| Crystal | Symmetry | Method | Remark | Result |
|---|---|---|---|---|
| VAlF5 | Immm | PBEsol+U | - | largest spin moment on one atom 2.807 μB |
| orthorhombic In3AsS2 | Immm, no. 71 | DFT (LDA) | doubtful: it includes the strain energy of another functional's geometry | formation energy -0.43 eV per atom |